Q: What does BEEF-vdW give for Ti4Ge2AlPb in No. 10?
A: The density of states within about 0.4 eV of the Fermi level is 0.606 states/eV per atom.

Task: estimate the AM05 result for Zr substituting for Sc (12-fold site) in Sc5Pd2Au in I4/mcm (1 in 20).
Answer: density of states within about 0.4 eV of the Fermi level 1.214 states/eV per atom

Q: What does DFT (PBEsol) give for Nb2Pd9In in P4/mmm?
A: The density of states within about 0.4 eV of the Fermi level is 0.765 states/eV per atom.

Task: estimate the DFT (r2SCAN) result for CaRuGa2 in No. 166.
Answer: density of states within about 0.4 eV of the Fermi level 0.454 states/eV per atom

Task: estimate the r²SCAN+SOC result for YAu5 in No. 216.
Answer: density of states within about 0.4 eV of the Fermi level 0.477 states/eV per atom

Q: What does vdW-DF3-opt1 give for the point defect Mo_Ta (site 1 of 2) in TiTaC in No. 160 (1 of 8 replaced)?
A: The density of states within about 0.4 eV of the Fermi level is 0.699 states/eV per atom.

Task: estimate the hybrid DFT (HSE06) result for the point defect H_i× in Hf4NbN4 in No. 87 (36-atom host supercell).
Answer: density of states within about 0.4 eV of the Fermi level 0.220 states/eV per atom

Task: estimate the DFT (r2SCAN) result for TiV3O6 in No. 160.
Answer: density of states within about 0.4 eV of the Fermi level 0.385 states/eV per atom

Task: estimate the DFT (LDA) result for CaMg6La in No. 187.
Answer: density of states within about 0.4 eV of the Fermi level 0.708 states/eV per atom

Q: What does r²SCAN+D3(BJ) give for a neutral Ag vacancy in SrAg2RhF8 in P2/m (36-atom cell)?
A: The density of states within about 0.4 eV of the Fermi level is 0.389 states/eV per atom, the spin polarisation near the Fermi level is -54.07 %, the net spin moment of the cell is 2 μB and the largest spin moment on one atom is 0.540 μB.

Q: What does HSEsol give for Fe7Co5Ni2 in No. 123?
A: The density of states within about 0.4 eV of the Fermi level is 0.215 states/eV per atom, the spin polarisation near the Fermi level is 1.63 % and the largest spin moment on one atom is 3.473 μB.

Task: estimate the LAK result for Ti2MoCo in P4/mmm.
Answer: density of states within about 0.4 eV of the Fermi level 0.790 states/eV per atom, spin polarisation near the Fermi level -2.13 % and largest spin moment on one atom 1.423 μB

Task: estimate the HISS result for BaBi4O6Br2 in No. 139 (remark: doubtful).
Answer: density of states within about 0.4 eV of the Fermi level 0.040 states/eV per atom

Q: What does DFT (LDA) give for the point defect v_Ca× in CaZn2AlSi in No. 119 (25-atom host supercell)?
A: The density of states within about 0.4 eV of the Fermi level is 0.289 states/eV per atom.

Q: What does BLYP give for the point defect Cd_Sn in Cu3Au-type Pt3Sn (1 of 8 replaced)?
A: The density of states within about 0.4 eV of the Fermi level is 0.419 states/eV per atom.

Task: estimate the DFT (PBEsol) result for the point defect v_Si× (next to 3 Ti and 3 W) in WTi5C4Si2 in No. 156 (48-atom host supercell).
Answer: density of states within about 0.4 eV of the Fermi level 0.351 states/eV per atom